DFT results

H-terminated C(001)-2×1 diamond, reaction SiH3(g) + H* → SiH4(g) (abstraction by a radical) at a surface C atom, surface cell area 1.01 nm²; r2SCAN+rVV10; Bader net atomic charge on the reacting C atom, transition state -0.09 e; Bader net atomic charge on the reacting H atom, transition state -0.51 e; Bader net atomic charge on the reacting Si atom, transition state 2.58 e